Calculated properties

acetic acid adsorbed on bare amorphous Al2O3, coverage 0.90 per nm², intact by ωB97M-V//r2SCAN+rVV10 (remark: not checked against measurements; one small patch, and a learned potential made the glass; at best metastable, as a reacted form is lower in r2SCAN+rVV10) => E_slab+ads − E_slab − E_ads,free -1.87 eV
splitting of surface-bound SiF2 into surface-bound SiF and one fluorine adatom on the molybdenum/silicon-terminated (110) face of tetragonal MoSi2 by RPBE//rev-vdW-DF2 => forward barrier Ea,fwd, referenced to the adsorbed reactant 1.00 eV, ETS − E(gas-phase reactant) -0.68 eV
monoclinic ZrO2, Sc incorporated on the Zr sublattice adjacent to Mg incorporated on the Zr sublattice, in its lowest form at each charge by r2SCAN (remark: the pair may not be bound; its two charges lie on unlike sites or axes; not checked against measurements) => trap level Et − Ev (-/3-) 0.83 eV, pressure coefficient of ε(-1/-3) − EV 11 meV/GPa, pressure coefficient of the depth of the (-1/-3) charge transition level below the conduction band edge -10 meV/GPa
beta-Ga2O3, Na incorporated on the Ga sublattice, on the Ga site with 6 O neighbours at a mean 2.00 Å, net spin 0 μB at charge 0 and 1 μB at charge -1 by HISS (remark: this method missed its lab check) => trap level Et − Ev (0/-) 1.84 eV, trap depth Ec − Et (0/-) 3.55 eV
amorphous mixed oxide of indium, gallium and zinc in the atomic proportions 3:1:1, O atom (neighbours In at 2.15 Å (which has 5 O), In at 2.17 Å (5 O), In at 2.27 Å (6 O), In at 2.38 Å (6 O); 2.65 Å from the defect) at an O vacancy (charge +2; the missing O was bonded to 4 In; nearest metals In at 2.2 Å, In at 2.4 Å, In at 2.5 Å, In at 2.8 Å and Zn at 3.3 Å) by LAK with a full core hole on r2SCAN geometries (remark: such values missed their lab check; a learned potential made the glass; includes a lasting rearrangement of the glass) => ΔE_onset (O K-edge XAS, relative to the same atom without the defect) -0.43 eV, O K-edge XANES centroid shift (same atom, with defect minus without) -0.35 eV
a-Hf2Si2O5N2, reaction Si-N + HBr → Si-Br + H-N of one molecule with one Si-N bond, at one 1.72 Å bond picked as typical, with the attacked Si bonded to 2 O and 2 N, and the leaving N to 3 Si at angles of 109° and 128° to the bond by r2SCAN+rVV10 (remark: a learned potential made the glass; other bonds change too; the molecule splits at another bond first; the attacked bond doesn't fully break) => ΔZPE of reaction (vs. free molecule + bare glass) 0.17 eV
amorphous indium gallium zinc oxide (In:Ga:Zn = 3:2:1 in atomic ratio) with interstitial hydrogen, 174-atom sample no. 1 by DD-PBE0 + transition-state theory with r2SCAN prefactors (remark: a learned potential made the glass; the activation energy is too high, to judge by measurements) => log10 D (cm²/s) at 100 °C, q = +1 -16.7, log10 D (cm²/s) at 200 °C, q = +1 -13.6, log10 D (cm²/s) at 300 °C, q = +1 -11.6, log10 D (cm²/s) at 400 °C, q = +1 -10.2
4H-SiC (space group P6_3mc), antisite Si on the C sublattice adjacent to S incorporated on the C sublattice, 4H polytype, charge +2, C1 symmetry, local vibrational mode: the 2nd highest of 3, in a phonon gap by r2SCAN (remark: its lab check passed, but had no case like this) => harmonic vibrational frequency shift on substituting ³⁰Si for the defect's ²⁸Si -10.4 cm-1, ²⁸Si→³⁰Si isotope shift of the harmonic frequency at one Si atom 2.14 Å from the defect's Si -6.4 cm-1
MoI4* + Si* → MoI3* + SiI* on Si-terminated Mo3Si(110) with a Si precoverage of 17.7 per nm², 1.35 nm² cell by harmonic transition-state theory on optB88-vdW//rev-vdW-DF2 (remark: the same calculation in rev-vdW-DF2 missed its lab check on clean surfaces' barriers; the surface itself rearranges; the search may have missed a lower arrangement of the layer; the path may rise further; only an estimate, as no saddle converged) => log10 of the forward rate coefficient in s⁻¹ per surface site at 200 °C, for unit coverages of the reactants 5.5, log10 of the forward rate coefficient in s⁻¹ per surface site at 300 °C, for unit coverages of the reactants 6.8, log10 of the forward rate coefficient in s⁻¹ per surface site at 400 °C, for unit coverages of the reactants 7.6, log₁₀(k_−1/s⁻¹), reverse step, per site with θ = 1 for each reacting adsorbate, T = 300 °C -4.0
MoH2Cp2 adsorbed on Mo(321) precovered with 10.8 NH per nm², 1.67 nm² cell by r2SCAN+rVV10//rev-vdW-DF2 (remark: the same calculation in rev-vdW-DF2 missed its lab check on clean surfaces; a pose with a barely broken bond is lower; an adsorbed state may be short-lived; an adsorbate's ring lies on the surface, and has nearly left its metal; it may split as it lands; it binds differently on the clean surface) => ΔΔE_ads vs. clean surface (positive = weaker binding) 4.46 eV
amorphous mixed oxide of indium, gallium and zinc in the atomic proportions 2:1:2, Ga atom (bonded to 4 O; 1.58 Å from the defect) at an O vacancy (charge +2; the missing O was bonded to 2 In, 1 Ga and 1 Zn; nearest metals Ga at 1.6 Å, Zn at 2.1 Å, In at 2.6 Å, In at 2.8 Å and Zn at 3.4 Å) by r2SCAN (remark: such values missed their lab check; a learned potential made the glass) => C_Q (e²qQ/h) of ⁷¹Ga 25.0 MHz, EFG tensor asymmetry 0.63
La on Hf's site near the interface of amorphous HfO2 on amorphous InGaZn4O7, 0.8 Å into the amorphous HfO2 from interface 1, at a site bonded to 5 O, Fermi level at the VBM of amorphous InGaZn4O7, against double hcp La and hcp Hf by r2SCAN (remark: one site in one model; not checked against measurements) => formation energy of the +1 charge state 1.79 eV, formation energy of the 0 charge state 2.96 eV, formation energy of the -1 charge state 3.40 eV